DFT results

We ran HSE06+D3(BJ) on FeTeCl7 (space group P1) (at 8 GPa) and found that its net spin moment is 0.56 μ_B/atom.